First-principles data

compound & symmetry & case & method & remark & result \\
\hline
the gas-phase dissociation RhH(CO)2 → RhH(CO) + CO & - & - & r2SCAN-D4//ωB97X-D3(BJ) & not checked against measurements & bond dissociation energy at 0 K 1.87 eV \\
the gas-phase dissociative electron attachment e⁻ + AlH3(thf) → AlH2(thf) + H⁻ & - & thf: tetrahydrofuran & CCSD(T)//ωB97X-D3(BJ) & not checked against measurements & 0 K thermochemical limit for the reaction 3.00 eV \\
one Cs atom on a free-standing graphene membrane with a H-terminated nanopore made by removing one six-membered ring, with 6 rim atoms bearing one H each & - & - & rev-vdW-DF2 on r2SCAN+rVV10 geometries & the same calculation in r2SCAN+rVV10 missed its lab check & binding energy at the most stable site, relative to the free atom (positive = bound) 1.47 eV; energy at the penetration transition state, referenced to the free atom 1.70 eV; most favourable site energy, adatom on the perfect sheet taken as zero 0.06 eV; energy relative to an adatom on the pristine sheet at the transition state for passing through 3.23 eV \\
Mo3Si & Pm-3n & interstitial oxygen atom (O_i), alternative low-energy configuration, O coordinated to 1 Si and 3 Mo, 1.25 Å from the closest Si site of the defect-free lattice & PBEsol on rescaled r2SCAN geometries & not checked against measurements & energy relative to the most stable r2SCAN site (O with 1 Si and 3 Mo neighbors) excluding zero-point energy 0.15 eV \\
InGaZnO4 with an amorphous structure & - & Ga atom (bonded to 5 O; 3.42 Å from the defect) at an O vacancy (charge +2; the missing O was bonded to 3 In and 1 Zn; nearest metals In at 2.2 Å, In at 2.4 Å, Zn at 2.5 Å, In at 2.5 Å and Zn at 3.1 Å) & LAK on r2SCAN geometries & such values missed their lab check; a learned potential made the glass & ⁷¹Ga C_Q -22.8 MHz \\
deprotonation of aqueous C4H6NO4⁻ to give C4H5NO4²⁻ and H⁺ & - & ligand, in any protonation state: L-aspartate & ωB97M-V/C-PCM//B3LYP-D4 with no outer waters and a literature proton hydration energy & the same calculation in ωB97M-V/SMD missed its lab check & dissociation constant (pKa, 25 °C) 14.1 \\
hcp Sr & P63/mmc & r2SCAN structure & DFT-PBEsol & - & ρ₀λ product along a (constant mean free path approximation) 40.8 ×10⁻¹⁶ Ω m²; c-axis ρ₀λ figure of merit in the constant-mean-free-path approximation 19.3 ×10⁻¹⁶ Ω m²; ρ×λ figure of merit (constant mean free path, from the isotropic average of the conductivity tensor) 29.7 ×10⁻¹⁶ Ω m² \\
V,N-codoped t-Hf0.5Zr0.5O2 (P42/nmc) with 6.25% V on the cation sublattice and 3.12% N on the anion sublattice & - & cell and ions relaxed to zero stress, single Hf15Zr15V2O62N2 SQS cell & DFT-HSE06 & not checked against measurements; the tetragonal cell is distorted, and is tetragonal only on average & calculated band gap (counting any defect levels) 4.27 eV \\
α-As2Te3 & - & antimony substituting for arsenic (SbAs), Wyckoff letter i, multiplicity 4, bonded to 3 Te, mean bond length 2.67 Å & DD-RSH-CAM & - & closest antimony–tellurium distance, charge state 0 2.80 Å; off-center distance of the Sb dopant, charge state 0 0.22 Å \\
the reaction Mo(OH)Cl4* → MoOCl4* + H* on Mo(110) & - & - & harmonic transition-state theory on optB88-vdW//rev-vdW-DF2 & the same calculation in rev-vdW-DF2 missed its lab check on barriers; further bonds break past the saddle & 200 °C forward rate constant, log10(k/s⁻¹) 6.0; 300 °C forward rate constant, log10(k/s⁻¹) 7.4; 400 °C forward rate constant, log10(k/s⁻¹) 8.3; log10(k_rev/s⁻¹) at 300 °C, per site at unit coverages -2.2 \\
AlEt3 adsorbed on Si(100)-(2×1), with one OH and one H on each dimer, and every OH on the same side of the row & - & 0.85 intact molecules per nm² & rev-vdW-DF2//r2SCAN+rVV10 & not checked against measurements; counts from the monomer, though the vapour can be largely dimers & binding energy to the surface (negative if bound) -1.28 eV \\
amorphous oxide with a metal composition of In:Ga:Zn = 2:1:1 & - & Zn atom (bonded to 4 O; 3.30 Å from the defect) at an O vacancy holding two H (charge 0; as two H on metals; the missing O was bonded to 1 In, 1 Ga and 2 Zn; nearest metals In at 1.9 Å, Ga at 2.0 Å, Zn at 2.1 Å, Zn at 2.2 Å and Zn at 3.6 Å) & DFT-r2SCAN & such values missed their lab check; a learned potential made the glass & nuclear quadrupole coupling constant C_Q of ⁶⁷Zn 17.6 MHz; electric field gradient asymmetry parameter 0.77 \\
zinc-blende GaP & F-43m & As on P's site, with the pure elements as reservoirs & rev-vdW-DF2 with HSE06 band edges & not checked against measurements & energy of defect formation with the Fermi level at the gap centre 0.24 eV; most stable charge state with the Fermi level at midgap 0.00 e \\
amorphous oxide with a metal composition of In:Ga:Zn = 3:1:2 & - & In atom (bonded to 6 O; 3.94 Å from the defect) at an O vacancy (charge +2; the missing O was bonded to 1 In and 2 Zn; nearest metals Zn at 2.2 Å, In at 2.6 Å, Zn at 2.9 Å, Zn at 3.2 Å and In at 3.2 Å) & DFT-r2SCAN & not checked against measurements; a learned potential made the glass; without the cell's charged background, about 0.2 eV higher per unit of positive charge; with the core hole its sign may differ & In 1s binding energy shift in the initial-state approximation, relative to the In mean in the pristine film -0.61 eV; initial-state In 1s core-level binding energy shift relative to the same atom in the defect-free structure -0.26 eV \\
amorphous Ta2O5 with 4.7 OH per nm² & - & reaction BuPO3H2 → O2P(OH)Bu* + H* (by O-H scission; BuPO3H2 = butylphosphonic acid), 1.27 nm² cell & ωB97M-V//r2SCAN+rVV10 & r2SCAN+rVV10 missed its lab check on barriers; one patch of a glass that a learned potential made; the slab has a lower form & surface reaction barrier starting from the adsorbed state 0.33 eV; TS energy relative to separated reactants -1.93 eV \\
clean W(110) & - & reaction [C4H7O]* + MoO2Cl2 → Cl* + [C4H7O]MoO2Cl* at a full inhibitor layer of butanal (bound by butanal → C4H7O* + ½ H2; 4.0 per nm²), lateral cell area 1.48 nm², under 10 Pa of gas & transition-state theory on optB88-vdW//r2SCAN+rVV10 & not checked against measurements; a higher saddle may lie on the way; with estimated vibrations & log10(k/s⁻¹) from the adsorbed state at 400 °C 4.3 \\
Al(CH3)Cl2 adsorbed on the Cu(111) surface & - & - & r2SCAN+rVV10//rev-vdW-DF2 & the same calculation in rev-vdW-DF2 missed its lab check on binding energies & Gibbs adsorption energy within the harmonic approximation at 200 °C and 10 Pa -0.32 eV; Gibbs adsorption energy within the harmonic approximation at 300 °C and 10 Pa -0.07 eV; Gibbs adsorption energy within the harmonic approximation at 400 °C and 10 Pa 0.18 eV \\
sinoite (Si2N2O) & - & complex of the nitrogen vacancy and antisite oxygen on the nitrogen sublattice (VN–ON), lowest-energy configuration for each charge state & DD-r2SCAN & not checked against measurements & relaxation volume in charge state -2 with the Fermi level at the valence band maximum 7.4 Å^3; relaxation volume at charge -2, Fermi level at the bottom of the conduction band -12.8 Å^3; dE_f/dε_∥ ((001) biaxial strain, tension positive, charge state -2, EF = E_VBM) -118 meV/%; first derivative of the defect formation energy with respect to tensile strain, [100] uniaxial stress, q = -2, Fermi level pinned at the top of the valence band -29 meV/% \\
V_O in amorphous In-Ga-Zn-O (In:Ga:Zn = 3:2:1 at. ratio) & - & realization no. 7 of the 174-atom cell & HISS + transition-state theory with r2SCAN prefactors & a learned potential made the glass; not checked against measurements & activation energy for defect diffusion (charge +2, 100–400 °C) 1.30 eV; log10 of the frequency factor D0 for diffusion in cm²/s, charge +2, 100–400 °C -1.6 \\
Na adatom on free-standing 1H-WSe2 monolayer with a W monovacancy & - & at the saddle point for penetration through the sheet & r2SCAN+rVV10 & - & z (mid-plane of the sheet = 0) 1.86 Å; Bader charge on the Na atom 0.82 e; Hirshfeld-partitioned spin magnetization on Na 0.00 μ_B; total magnetisation 1 μ_B; r_min(Na–Se) 2.49 Å; E_def of the sheet 1.36 eV \\
gaseous HfCpH2⁻ & - & singlet, anion of: (cyclopentadienyl)dihydridohafnium & ωB97X-D3(BJ) & a ground state's spin is unsure & Hirshfeld partial charge on hafnium 0.08 e; Hirshfeld (stockholder) charge of coordinated cyclopentadienyl -0.57 e; Hirshfeld partial charge of each terminal H ligand at the Hf center -0.26 e \\
gas-phase reaction PH3 + HF → PH2F + H2 & - & - & ωB97M-V//PBE0-D3(BJ) & - & reaction enthalpy at 298 K 9.5 kJ mol⁻¹; ΔG (298 K, 1 bar) 12 kJ mol⁻¹; ΔG (500 K, 1 bar) 14 kJ mol⁻¹; ΔG (700 K, 1 bar) 15 kJ mol⁻¹ \\
amorphous oxide of In and Zn in the atomic ratio 1:5 & - & Zn atom (bonded to 4 O; 3.02 Å from the defect) at interstitial H (charge -1; as H on metal; nearest metals Zn at 1.6 Å, Zn at 1.9 Å, Zn at 2.4 Å, Zn at 2.4 Å and Zn at 2.9 Å) & DFT-r2SCAN & such values missed their lab check; a learned potential made the glass; usually not the lowest form at this charge & nuclear quadrupole coupling constant C_Q of ⁶⁷Zn 17.3 MHz; electric field gradient asymmetry parameter 0.79 \\
OH-terminated amorphous Al2O3 (7.2 OH nm⁻²) & - & surface Al atom (bonded to 5 O, and to N of the adsorbate; 1.8 Å below the adsorbate-free surface's top heavy atom) beside intact adsorbed NMe3, at a coverage of 0.90/nm² & r2SCAN+rVV10 & one small patch, and a learned potential made the glass; the surface is metastable, as it has a lower form & distance from Al to its nearest bonded O neighbour 1.83 Å; longest Al-O bond distance 2.23 Å; Al–N bond length to the adsorbate 2.10 Å \\